Crystal; Symmetry; Functional; Result
orthorhombic TcRb3O3; Cmcm; r²SCAN; "electron m* (∥ b) 39 m0; effective electron mass in the a direction 43 m0"
monoclinic ScKGeSe3; P21/m; HSE; "calculated Eg^dir 1.60 eV; calculated band gap with SOC 1.52 eV"
triclinic C16H28CoN10O10; P-1; r²SCAN+rVV10; Js 0.061 T
tetragonal Pt4PdSr2Ge3; P-4m2; r²SCAN; V/N 19.7 Å^3/atom